crystal  symmetry  system  theory  remark  result
gaseous WF5(NCO)⁻  -  doublet, anion of: pentafluoro(isocyanato)tungsten  ωB97X-D3(BJ)  -  highest F Hirshfeld spin population 0.06; Hirshfeld spin population on the isocyanato ligand 0.08
SiO2 on Si0.75Ge0.25(110) biaxially strained to the Si lattice constant  -  Ge atom (bonded to 3 Si at 2.48 to 2.64 Å and 1 Ge at 2.64 Å; 1.7 Å from the defect's centre; 6.0 Å into the Si0.75Ge0.25 from the interface) at a Si vacancy (charge -2; 4.5 Å into the Si0.75Ge0.25 from the interface) in a stack  PBEsol ΔSCF on HSE06 geometries  atoms' shifts narrowly missed their lab check; one small model of the interface  Ge 2p core-level shift (CLS) referenced to the same atom in the defect-free cell -0.48 eV; Ge 2p binding-energy shift excluding final-state screening, vs. the same atom with no defect -0.39 eV; contribution of final-state screening to the germanium 2p XPS shift compared with the same atom without the defect -0.09 eV
untwisted double-layer MoS2 with staggered AbA BcB stacking order  -  site order: bottom to top, uppercase = anion  HSE06 on r2SCAN+rVV10 geometries  not checked against measurements  valence-band maximum (VBM) at Γ vs. vacuum above the slab -5.979 eV; fraction of the VBM state localized on layer 1 from the bottom 47 %; fraction of the VBM state localized on layer 2 from the bottom 53 %; conduction band minimum at K relative to the top vacuum level -4.263 eV; layer-resolved CBM weight (layer 1, numbered bottom to top) 100 %; layer-resolved CBM weight (layer 2, numbered bottom to top) 0.00 %
model native oxide of Mo: a-MoO3, 4.1 OH nm⁻²  -  reaction MoCl5 → MoCl4* + Cl* at a full inhibitor layer of 3-hexyne (bound by hexyne + H* → C6H11*; 2.7 per nm²), less one molecule per cell,, lateral cell area 1.46 nm², under 10 Pa of gas  transition-state theory on optB88-vdW//r2SCAN+rVV10  not checked against measurements; one patch of a glass that a learned potential made; the top may be a constrained point on the way into the layer; with estimated vibrations  decadic logarithm of the rate coefficient in s⁻¹ for reaction out of the adsorbed state at 400 °C 10.3
gas-phase ion-pair formation e⁻ + InMe(SiH3) → In(SiH3)⁺ + CH3⁻ + e⁻  -  -  ωB97M-V//ωB97X-D3(BJ)  not checked against measurements  0 K thermochemical limit for the reaction 8.40 eV
amorphous AlOF  -  reaction AlBr* + 2 F* → Al vacancy + AlF2Br(g) at a top Al atom (originally bonded to 4 F and 2 O), in a rebuilt form of the surface, 1.39 nm² cell  r2SCAN+rVV10  not checked against measurements; one site of one small amorphous model  desorption energy of the etching product 5.58 eV
sphalerite-structure Al0.75Sc0.25N:(Ca,Hf) with 2.08 at.% Ca and 2.08 at.% Hf relative to all cations  -  unstressed, disorder represented by a single Al34Sc12HfCaN48 quasirandom cell  HSE06 on r2SCAN+rVV10 geometries  not checked against measurements  VBM relative to wurtzite, aligned at the anions 0.28 eV; CBO with respect to the wurtzite phase (anion-aligned, positive if higher than in wurtzite) -0.94 eV
(2×1) reconstruction of clean Si(001)  -  band of the Si-H stretch of SiH3 bonded to Si (the lower in wavenumber of 2 such; one mode per cell) at the reacting site after the step Si2H6(g) → Si2H5* + H* (at the two atoms of one dimer (bare Si and bare C)), A_cell = 2.4 nm²  DFT-PBEsol  the product may have lower forms  ν̃_harm 1813 1/cm
CF3⁺ + CF3CH2 + 2e⁻ fragmentation channel of gas-phase CF3CH2CF3 under electron impact  -  parent molecule: 1,1,1,3,3,3-hexafluoropropane  B2GP-PLYP-D3(BJ)//ωB97X-D3(BJ)  this method's mean absolute error is over its lab check's limit  0 K thermochemical limit for the reaction 13.13 eV
β-trisilicon tetranitride  -  interstitial O atom adjacent to an interstitial H atom (O_i–H_i), ground-state structure at each charge state q  hybrid DFT (HSE06)  not checked against measurements  minimum principal component of the elastic dipole tensor, charge state +1, Fermi level at the valence band maximum (positive for expansion) 3.4 eV; middle eigenvalue of the elastic dipole tensor, charge state +1, EF at the valence band maximum (positive for lattice expansion) 3.6 eV; most positive principal value of the elastic dipole tensor for charge state +1, Fermi level pinned at the VBM (positive for an expansive defect) 8.9 eV
bare Mo(110) surface  -  reaction Mo(CO)6 → Mo(CO)5* + CO* at a full inhibitor layer of methanesulfonic acid (bound by MeSO3H → CH3SO3* + ½ H2; 5.9 per nm²), lateral cell area 1.54 nm², under 10 Pa of gas  transition-state theory on rev-vdW-DF2//r2SCAN+rVV10  not checked against measurements; from a constrained structure, not a true saddle; the inhibitors move aside, over an unknown barrier; with estimated vibrations  decadic logarithm of the rate coefficient in s⁻¹ for reaction out of the adsorbed state at 250 °C -52.2
the gas-phase reaction TaH5 + H2S → TaH4(SH) + H2  -  -  transition-state theory on ωB97M(2)//PBE0-D3(BJ)  not checked against measurements; the reactants first form a complex; the barrier from the reactants' complex may be much higher  log10(k_obs/s⁻¹) under pseudo-first-order conditions, 100 Pa co-reactant, 200 °C 4.1; log10(k_obs/s⁻¹) under pseudo-first-order conditions, 100 Pa co-reactant, 300 °C 3.9; log10(k_obs/s⁻¹) under pseudo-first-order conditions, 100 Pa co-reactant, 400 °C 3.8
splitting of GeF3-H at the Ge-H bond by F⁻ under aqueous conditions  -  3 additional explicit H₂O, etchant at 1 mol L⁻¹, associative reaction path  r2SCAN-D4/SMD//B3LYP-D4  this method missed its lab check; no saddle was found, so a constrained structure stands in for it  ΔG‡(TS1) vs. separated reactants (Ge–O formation + H transfer, 25 °C) 48.8 kJ/mol
an isolated pair of neutral Cs atoms  -  lowest electronic state found, relative to the separate atoms  scalar-relativistic r2SCAN  not checked against measurements  pair interaction energy at an interatomic distance of 2.4 Å 5.115 eV; pair interaction energy at an interatomic distance of 2.6 Å 2.908 eV; pair interaction energy at an interatomic distance of 2.8 Å 1.695 eV; pair interaction energy at an interatomic distance of 3 Å 1.014 eV; pair interaction energy at an interatomic distance of 3.25 Å 0.529 eV; pair interaction energy at an interatomic distance of 3.5 Å 0.233 eV
m-Hf0.5Zr0.5O2 (100) slab in vacuum (P21/c, 6 cation layers)  -  cations ordered in alternating Hf and Zr planes, 2 HCl per surface, in-plane cell area 27 Å²  r2SCAN+rVV10  not checked against measurements  mean cation–anion bond length in cation layer 1 (numbered from the surface, average of the two faces) 2.220 Å; mean cation–anion bond length in cation layer 2 (numbered from the surface, average of the two faces) 2.135 Å; mean cation–anion bond length in cation layer 3 (numbered from the surface, average of the two faces) 2.135 Å
C at the Ir(111)/TaN(0001) coincidence interface with Ta-terminated WC-type TaN  -  1 solute per 1.02 nm², 16:13 surface unit cell match, twist angle 13.9°, TaN strain 2.7% and 2.7%  DFT (r2SCAN)  this method missed its lab check; an idealized interface, with no sites tried inside the TaN; the host has moments that may be an artifact; the conductor would break within itself first  ΔW_sep per solute atom (Rice-Wang), solute on the Ir fracture surface, negative for embrittlement -0.17 eV; segregation-induced change in ideal work of fracture per unit area, solute ending up on the Ir fracture surface -0.03 J m⁻²
gaseous RhHCl⁻  -  triplet, anion of: chlorohydridorhodium  ωB97X-D3(BJ)  -  vibrational zero-point energy 0.154 eV
bare W(110) surface  -  bis(ethylbenzene)molybdenum adsorbed on a full inhibitor layer of acetylacetone (enol) (bound by Hacac → C5H7O2* + ½ H2; 2.7 per nm²), lateral cell area 1.48 nm², under 10 Pa of gas  transition-state theory on r2SCAN+rVV10  not checked against measurements; with estimated vibrations  log10 of the equilibrium site occupancy (fraction of sites) by the intact molecule at 250 °C, neglecting reactions -8.1
the reaction SiBrCH3* → SiCH3* + Br* on Si-terminated Mo3Si(110)  -  -  RPBE//rev-vdW-DF2  not checked against measurements  ΔrE for separately adsorbed species -0.12 eV
a-Al2O3 with a surface OH coverage of 7.2 per nm²  -  reaction O-[C4H12NSi]* + Mo(NMe2)4 → O-Mo(NMe2)3* + [C4H12NSi]NMe2 (Mo(NMe2)4 = tetrakis(dimethylamido)molybdenum) at a full inhibitor layer of bis(dimethylamino)dimethylsilane (bound by SiMe2(NMe2)2 + H* → SiC4H12N* + C2H7N; 1.8 per nm²), less one molecule per cell,, slab cell with a surface area of 1.11 nm²  optB88-vdW//r2SCAN+rVV10  not checked against measurements; one patch of a glass that a learned potential made; the slab has a lower form  adsorbed-product state energy with respect to the isolated reactants 0.48 eV; ΔEr for non-interacting reactants going to non-interacting products 0.58 eV
reaction Co(acac)2(g) + 2 SiH2Cl2(g) → CoSi2(s) + 3 C2H2(g) + 4 CO(g) + 4 H2(g) + 4 HCl(g)  -  acac: acetylacetonate  optB88-vdW//rev-vdW-DF2  this method missed its lab check, putting depositions too far uphill  ΔE_elec of reaction 14.68 eV; Gibbs free energy change at 200 °C for gaseous reactants and products each at 1 bar 5.08 eV; Gibbs free energy change at 300 °C for gaseous reactants and products each at 1 bar 3.39 eV; Gibbs free energy change at 400 °C for gaseous reactants and products each at 1 bar 1.68 eV
gallium monoarsenide  F-43m  sheared along [-1-12] on (111), cell otherwise free to relax  RPBE  -  Cauchy shear stress at 21% shear strain 7.22 GPa; Cauchy shear stress at 24.5% shear strain 7.89 GPa; Cauchy shear stress at 28% shear strain 8.13 GPa; Cauchy shear stress at 31.5% shear strain 7.92 GPa
Ga,Sc-codoped t-Hf0.5Zr0.5O2 (P42/nmc) with 3.12% Ga and 3.12% Sc on the cation sublattice and 1.56% of O sites vacant for charge compensation  -  unstressed, disorder represented by a single Hf15Zr15GaScO63 quasirandom cell  DFT (r2SCAN)  the same calculation in r2SCAN+rVV10 missed its lab check  ΔE relative to the polar Pca2_1 phase 24.4 meV per formula unit
Ta(110) surface alloy with 25 at.% Cu in the outermost layer  -  -  DFT-PBEsol  the added element's arrangement is assumed  electron work function 4.44 eV
gas-phase reaction CoCp(cod) + H2 → CoH(cod) + CpH  -  cod: 1,5-cyclooctadiene  transition-state theory on ωB97M-V//PBE0-D3(BJ)  not checked against measurements; spin-contaminated; the products need a change of spin; oxidative addition wasn't searched  log10(k_obs/s⁻¹) under pseudo-first-order conditions, 100 Pa co-reactant, 200 °C -21.3; log10(k_obs/s⁻¹) under pseudo-first-order conditions, 100 Pa co-reactant, 300 °C -16.8; log10(k_obs/s⁻¹) under pseudo-first-order conditions, 100 Pa co-reactant, 400 °C -13.7
Ti interstitial inside the layer of free-standing monolayer 2H-WS2  -  -  rev-vdW-DF2  -  lowest-energy charge state for a mid-gap Fermi level 0.00 e
In2O3 in the amorphous phase  -  O atom (bonded to 3 In; 3.96 Å from the defect) at an O vacancy holding two H (charge 0; as two H on metals; the missing O was bonded to 4 In; nearest metals In at 2.1 Å, In at 2.4 Å, In at 2.7 Å, In at 2.8 Å and In at 3.5 Å)  DFT (r2SCAN)  not checked against measurements; a learned potential made the glass; includes a lasting rearrangement of the glass; with the core hole its sign may differ  initial-state O 1s core-level shift (CLS) from the mean O binding energy in the defect-free film -0.12 eV; defect-induced initial-state shift in the O 1s binding energy of the same atom 0.04 eV
bulk GaN (P63mc) in which germanium occupies 6.25% of the nitrogen positions (impurity density 2.7×10²¹ cm⁻³)  -  periodic neutral impurities, r2SCAN lattice of the undoped host, spin-orbit coupling neglected  DFT (r2SCAN)  not checked against measurements  computed intrinsic band gap of the host material 2.327 eV
gas-phase reaction NbCl4(NHtBu) → NbCl4 + NHtBu  -  -  ωB97M(2)//PBE0-D3(BJ)  not checked against measurements  DH_298 (bond dissociation enthalpy) 269.5 kJ/mol
a free-standing (110) film of 2 cation layers cut from tetragonal (P42/nmc) HfO2  -  indexed on a 3.6 × 3.6 × 5.2 Å cell, bare, held to its symmetry  r2SCAN+rVV10  not checked against measurements; keeps its phase only while its symmetry is held  magnitude of the cation off-centring relative to the anions, parallel to the surface, at the centre of the film 0.131 Å; magnitude of the out-of-plane cation off-centering relative to the anions at the slab center 0.000 Å
gas-phase reaction Cu(triaz) → Cu + triaz  -  triaz: 1,3-diisopropyltriazenido  a collision-limit estimate on r2SCAN-D4//PBE0-D3(BJ)  not checked against measurements  log10(k∞,max/s⁻¹) at 200 °C -10.8; log10(k∞,max/s⁻¹) at 300 °C -5.9; log10(k∞,max/s⁻¹) at 400 °C -2.5
ZrRhSn  P-62m  r²SCAN geometry  DFT (r2SCAN)  -  resistivity–mean free path product for transport along a, constant-λ approximation 235 ×10⁻¹⁶ Ω m²; ρλ along the c axis at constant λ 12.9 ×10⁻¹⁶ Ω m²; ρ·λ (constant-MFP model, with ρ taken as 3/Tr σ) 34.9 ×10⁻¹⁶ Ω m²